According to PBEsol on HSE06 geometries, a C interstitial paired with a substitutional Mg impurity at the Si site in 4H-SiC (4H polytype, charge -1, spin 1/2, on the quasi-cubic site of Si, about Cs symmetry, nucleus: C with 4 Si at 1.86 to 1.90 Å, 3.03 Å from the atom with the most spin, mean of 2 alike) has a ¹³C Fermi contact term a of 11.1 MHz, an axial component b of the carbon-13 hyperfine tensor (A∥ = a + 2b) of 1.84 MHz and a Voronoi atomic spin population ρ of 0.018 electrons.
According to r2SCAN on HSE06 geometries, Re on C's site in C (Fd-3m) (charge +1, spin 1, about Td symmetry, nucleus: C with 4 C at 1.51 to 1.56 Å, 2.59 Å from the atom with the most spin, mean of 12 alike) (remark: in a test radical the isotropic part was over 25% off the all-electron value) has a ¹³C Fermi contact term a of 21.9 MHz and an axial component b of the carbon-13 hyperfine tensor (A∥ = a + 2b) of 2.17 MHz.
At the DD-PBE0 on HSE06 geometries level, a substitutional Ca impurity at the Al site paired with a substitutional C impurity at the O site in sapphire (Al2O3) (charge 0, spin 1/2, about C1 symmetry, nucleus: C with 1 O at 1.51 Å, 3 Al at 1.91 to 2.14 Å and 1 Ca at 2.31 Å, part of the defect and with the most spin) (remark: this charge is never the stable one) shows a ¹³C Fermi contact term a of 59.7 MHz, an axial component b of the carbon-13 hyperfine tensor (A∥ = a + 2b) of 68.6 MHz and a Voronoi atomic spin population ρ of 0.646 electrons.